## tetragonal Ga₄Al₂P₃Sb₃ (P4̄m2, #115), under uniaxial strain of +1.2% in the [110] direction
PBE results
strain energy: 0.732 meV per atom
uniaxial normal stress (compression negative): 0.841 GPa